DFT results

With r2SCAN meta-GGA, we obtain for Mg on In's site at the In core of the 90° Shockley partial in InP (F-43m) (Burgers vector 1/6⟨112⟩, line along ⟨110⟩, glide plane (111), core structure: glide set, with the double-period reconstruction, one defect per 16.7 Å of line) a shortest bond length of Mg at the dislocation core in the +1 charge state of 2.45 Å, a net atomic charge of Mg at the dislocation core from Löwdin population analysis, charge state +1 of 1.42 e, a distance from the dislocation core center to the most stable site, q = +1 of 3.9 Å and a ΔV/V (Voronoi) of its most favorable site in the clean core (q = +1) of 7.6 %.
Calculations on Mg on Ga's site at the As core of the Frank partial of vacancy type in GaAs (F-43m) (Burgers vector 1/3⟨111⟩, line along ⟨110⟩, fault plane (111), lowest core structure found, one defect per 16.0 Å of line) with r2SCAN meta-GGA yield a shortest bond length of Mg at the dislocation core in the -1 charge state of 2.63 Å, a net atomic charge of Mg at the dislocation core from Löwdin population analysis, charge state -1 of 1.41 e, a distance from the dislocation core center to the most stable site, q = -1 of 3.9 Å and a ΔV/V (Voronoi) of its most favorable site in the clean core (q = -1) of 16.5 %.